compound; system; theory; result
m-phase ZrO₂ (P21/c) containing lutetium at 6.25% and tantalum at 6.25% of all cations; σ = 0, single SQS configuration, Zr₂₈Lu₂Ta₂O₆₄; r2SCAN+rVV10; "effective coordination number of Lu 6.8; mean bond length of Lu 2.221 Å; effective coordination number of Zr 6.7; mean bond length of Zr 2.141 Å; effective coordination number of Ta 6.6; mean bond length of Ta 2.046 Å"
tetragonal (P42/nmc) HfO2 with Lu on 3.12% of the cation sites and Ta on 3.12% of the cation sites; stress-free, one quasi-random Hf30LuTaO64 cell; r2SCAN+rVV10; "effective coordination number of Lu 7.4; mean bond length of Lu 2.261 Å; effective coordination number of Hf 6.6; mean bond length of Hf 2.135 Å; effective coordination number of Ta 5.1; mean bond length of Ta 1.968 Å"
polar o-ZrO₂ co-doped on the cation sublattice with Lu (12.5%) and Nb (12.5%); σ = 0, single SQS configuration, Zr₂₄Lu₄Nb₄O₆₄; r2SCAN+rVV10; "effective coordination number of Lu 6.7; mean bond length of Lu 2.227 Å; effective coordination number of Zr 6.7; mean bond length of Zr 2.145 Å; effective coordination number of Nb 6.3; mean bond length of Nb 2.037 Å"
polar orthorhombic (Pca21) Hf0.5Zr0.5O2 with Lu on 6.25% of the cation sites and compensating vacancies on 1.56% of the O sites; (001) film at 0% biaxial strain, one quasi-random Hf15Zr15Lu2O63 cell; r2SCAN+rVV10; "effective coordination number of Lu 6.3; mean bond length of Lu 2.217 Å; effective coordination number of Hf 6.7; mean bond length of Hf 2.131 Å; effective coordination number of Zr 6.6; mean bond length of Zr 2.142 Å"
Lu-doped antipolar orthorhombic Pbca ZrO₂ with 6.25% Lu on the cation sites and 1.56% charge-compensating O vacancies on the O sites; σ = 0, single SQS configuration, Zr₃₀Lu₂O₆₃; r2SCAN+rVV10; "effective coordination number of Lu 6.4; mean bond length of Lu 2.218 Å; effective coordination number of Zr 6.7; mean bond length of Zr 2.147 Å; effective coordination number of O 3.4; mean bond length of O 2.148 Å"